DFT results

Compound & Symmetry & System & Method & Remark & Result \\
\hline
bare (11-20) face of 4H-SiC & - & surface Si atom (bonded to 3 C, and to O of the adsorbate; level with the adsorbate-free surface's top heavy atom; one of 2 alike) beside reacted acetylacetone (enol) (split into C5H7O2 (on C and Si) and H (on C)), θ = 0.93 nm⁻² & r²SCAN on r²SCAN+rVV10 geometries & other products may be lower & Bader charge of Si (ground state) 2.90 e; Bader charge of Si (with the core hole, counting its charge) 2.25 e; range of the initial-state Si 2p3/2 shifts over the like atoms (highest less lowest) 0.23 eV \\
clean Si(100)-p(2×2) surface with asymmetric dimers & - & Si atom (in Cl2Si; bonded to 2 Cl, and to 2 Si of the surface) of the adsorbed product of the step SiCl3* → SiCl2* + Cl* (earlier: Si2Cl6 dissociates at its bond to SiCl3; SiCl3 = trichlorosilyl), θ = 0.85 nm⁻² & r²SCAN on r²SCAN+rVV10 geometries & the product may have lower forms & Bader charge of Si (ground state) 1.41 e; Bader charge of Si (with the core hole, counting its charge) 0.54 e; adsorbate's gain of Bader electrons with the core hole (which overstates the charge transfer) 1.15 \\
SiO2(101) (α-cristobalite, single SiOH: 4.9 nm⁻²) & - & Si atom (in C6H18SbSi2Zn; bonded to 3 C and Sb; one of 2 alike) of the adsorbed product of the step O-ZnCl* + Sb(SiMe3)3 → O-Zn(Sb(SiMe3)2)* + SiMe3Cl (earlier: ZnCl2 binds at O-H and loses Cl as HCl), θ = 0.61 nm⁻² & r²SCAN on r²SCAN+rVV10 geometries & the product may have lower forms & Bader charge of Si (ground state) 2.28 e; range of the initial-state Si 2p3/2 shifts over the like atoms (highest less lowest) 0.18 eV \\
cubic O3Y2 & Ia-3 & pair made of a nitrogen-on-oxygen substitution and a silicon-on-yttrium substitution (NO–SiY), charge -2, on the Y site with 6 O at 2.25 to 2.33 Å, atom: Si with 1 N at 1.72 Å, 2 O at 1.73 to 1.75 Å and 3 Y at 2.88 to 3.00 Å, part of the defect & DFT (r2SCAN) & - & Bader charge of Si (ground state) 1.82 e \\